ordered Ga0.5Al0.5P [R3m, no. 160], neutral Al monovacancy, Al-rich growth conditions by r2SCAN => formation energy of the unrelaxed defect 5.45 eV, net moment change 3 Bohr magnetons
CaH2P2O7 (calcium acid pyrophosphate) [C2/c, no. 15], neutral O monovacancy, Wyckoff position 8f (0.19, 0.17, 0.17), in the O-rich limit by r2SCAN => formation energy of the unrelaxed defect 6.30 eV, net moment change 0.0 Bohr magnetons
InGaO3 II, neutral In monovacancy, In-rich growth conditions by r2SCAN => formation energy of the unrelaxed defect 10.48 eV, net moment change 1 Bohr magnetons
Sc2C [P-3m1], neutral C vacancy, C-rich by r2SCAN => formation energy of the unrelaxed defect 1.99 eV, net moment change 0.5 Bohr magnetons
URuB4 [Cmmm, no. 65], neutral Ru monovacancy, Ru-rich growth conditions by r2SCAN => formation energy of the unrelaxed defect 2.43 eV, net moment change 0.5 Bohr magnetons
BiPtSe [P213], neutral Bi vacancy, Bi-rich by r2SCAN => formation energy of the unrelaxed defect 2.50 eV, net moment change 0.0 Bohr magnetons
Ba2MgB6O12 [R-3, no. 148], neutral O monovacancy, Wyckoff position 18f (0.05, 0.22, 0.41), in the O-rich limit by r2SCAN => formation energy of the unrelaxed defect 6.96 eV, net moment change 0.0 Bohr magnetons
CdI2-type rhodium ditelluride, neutral Rh monovacancy, Rh-rich growth conditions by r²SCAN+rVV10 => formation energy of the unrelaxed defect 2.50 eV, net moment change 0.0 Bohr magnetons